DFT results

- ThReN3 (R-3c, No. 167): r2SCAN+rVV10 ρ_calc 12.63 g/cm3, E_hull (compound itself excluded from the hull) 5 meV atom⁻¹, E_coh 6.84 eV/atom, electronic DOS g(E_F) 0.50 per eV per atom
- NaLi2TaO4 (C2/m): r2SCAN ρ_calc 5.68 g/cm3, E_hull (compound itself excluded from the hull) 33 meV atom⁻¹, E_coh 5.56 eV/atom
- Na2Li2Cu4S5 (R-3m): r2SCAN lowest of the three principal plasma energies 0.54 eV, flat-surface solar absorptance 64 %, second-largest principal plasma energy ħω_p as a fraction of the largest 1
- Ba3Ti3O6(BO3)2 (P31m, No. 157): r2SCAN hydrostatic piezoelectric coefficient d_h 25.3 pC/N, algebraically smallest principal piezoelectric strain constant under a polar-axis field -11.0 pC/N, highest piezoelectric charge constant in shear 48.0 pC/N, max. thickness-shear k² 28.4 %
- Be2PtSe3 (P-4m2, No. 115), temperature: 300: Boltzmann equation in PET-MAD, on a structure that the potential relaxed and DFT didn't direction-averaged lattice thermal conductivity at room temperature from the phonon BTE with a machine-learning interatomic potential 23.51 W/m·K, maximum directional lattice thermal conductivity κ_lat at room temperature (BTE with MLIP force constants) 31.36 W/m·K, lowest directional lattice thermal conductivity at room temperature from the Boltzmann transport equation with a machine-learning interatomic potential 7.81 W/m·K, κ_ph anisotropy ratio (max/min, 300 K, MLFF + BTE) 4.02, average lattice thermal conductivity without isotope scattering at room temperature from the Boltzmann transport equation with a machine-learned interatomic potential 28.18 W/m·K, mean relative phonon linewidth at room temperature (BTE, machine-learning potential) 0.3 %
- potassium diiodoaurate (C2/m, No. 12): r2SCAN+rVV10 ΔH_f -0.8 eV/atom
- Rb2(N3)I (I4/mmm): r2SCAN+rVV10 volume 26 Å^3/atom
- NaSn2F5 (P-1): HSE06 calculated direct band gap 4.26 eV
- paraelectric lithium niobate: r2SCAN electron band mass 0.64 m_0
- auric oxide (Fdd2, No. 43): HSE06 calculated direct band gap 2.81 eV
- HfClF3 (P-1): rev-vdW-DF2 net spin moment 0.0 μB/atom
- KNaC6Cl (R3m, No. 160): r2SCAN+rVV10, for the best-conducting or the mean polarisation energy ħω_pl of the lowest plasma resonance (highest-conductivity or mean polarisation) 2.66 eV